triclinic Ag6 Au2 Mn1 (P-1) was studied in MACE-MPA-0 (machine-learned potential), where its formation energy per atom equals -0.01 eV atom⁻¹. hexagonal C2 Cu1 Ga1 Mn4 (P-6m2) was studied in r2SCAN meta-GGA, where its formation energy per atom equals -0.10 eV atom⁻¹.